amorphous HfO₂ with 6.7 OH/nm², reaction HfCl4 → HfCl3* + Cl* at a full inhibitor layer of butyl(dimethylamino)dimethylsilane (bound by SiMe2(nBu)(NMe2) + H* → SiC6H15* + C2H7N; 2.5 per nm²), 1.19 nm² supercell, gas pressure 10 Pa by transition-state theory on rev-vdW-DF2//r²SCAN+rVV10 (remark: not checked against measurements; from a constrained structure, not a true saddle; in the adsorbed product the ligand only bridges to the surface; one patch of a glass that a learned potential made; other bonds change too; the top may be a constrained point on the way into the layer; the top of the way in, as none of the reaction's own was located; with estimated vibrations) → base-10 logarithm of the reverse rate coefficient in s⁻¹ at 250 °C -9.9
TiN (100), bare, reaction Ru(tmm)(CO)3 → Ru(tmm)(CO)2* + CO* (Ru(tmm)(CO)3 = tricarbonyl(trimethylenemethane)ruthenium) at a full inhibitor layer of iodoethane (bound by EtI → C2H5* + I*; 1.7 per nm²), 1.78 nm² supercell, gas pressure 10 Pa by transition-state theory on optB88-vdW//r²SCAN+rVV10 (remark: not checked against measurements; an unconfirmed saddle; with estimated vibrations) → base-10 logarithm of the reverse rate coefficient in s⁻¹ at 250 °C 0.6
bare W(110) slab, reaction Hf(NMe2)4 → C8H23HfN4* + H* (by C-H scission; Hf(NMe2)4 = tetrakis(dimethylamido)hafnium) at a full inhibitor layer of pentanenitrile (bound by BuCN → C5H8N* + ½ H2; 2.7 per nm²), less one molecule per cell,, 1.48 nm² supercell, gas pressure 10 Pa by transition-state theory on optB88-vdW//r²SCAN+rVV10 (remark: not checked against measurements; an unconfirmed saddle; other bonds change too; with estimated vibrations) → base-10 logarithm of the reverse rate coefficient in s⁻¹ at 250 °C 0.9
bare Mo(110), reaction AlCl3 → AlCl2* + Cl* at a full inhibitor layer of (dimethylamino)trimethylsilane (bound by SiMe3(NMe2) → SiC5H14N* + ½ H2; 2.0 per nm²), 1.54 nm² cell, gas at 10 Pa by transition-state theory on optB88-vdW//r²SCAN+rVV10 (remark: not checked against measurements; a higher saddle may lie on the way; other bonds change too; the inhibitors move aside, over an unknown barrier; with estimated vibrations) → base-10 logarithm of the reverse rate coefficient in s⁻¹ at 250 °C 7.3